Simulation summary

formula & space group & system & functional & m*_DOS,e (HSE06) [m₀] \\
\hline
ScBiO₄ & No. 13 & - & HSE06 with spin-orbit coupling where it matters, at 300 K & 0.44 \\
pyroxene-type GaBiO₃ & - & - & HSE06 with spin-orbit coupling where it matters, at 300 K & 0.38 \\
Tl₃SiTe₃ & No. 2 & - & HSE06 with spin-orbit coupling where it matters, at 300 K & 1.24 \\
TlIBr & No. 139 & carriers: electrons & HSE06 with spin-orbit coupling where it matters, at 300 K & 0.87 \\
Bi₂GeO₅ & No. 36 & - & HSE06 with spin-orbit coupling where it matters, at 300 K & 0.60 \\
orthorhombic MgGeN2 & Pna21 & - & HSE06 with spin-orbit coupling where it matters, at 300 K & 0.26 \\
SrTlCl₃ & No. 62 & carriers: electrons & HSE06 with spin-orbit coupling where it matters, at 300 K & 2.49 \\
defect chalcopyrite Al₂CdSe₄ & No. 82 & - & HSE06 with spin-orbit coupling where it matters, at 300 K & 0.22 \\